HSE06 gives ordered Ga0.2In0.6Al0.2N [R3m, rhombohedral] (uniaxially strained by -0.75% along [11-20]) a volume of 13.6 Å³/atom.
r2SCAN gives HfTa2W8 [C2/m, monoclinic] (uniaxially strained by +1.5% along [001]) a volume of 16.7 Å³/atom.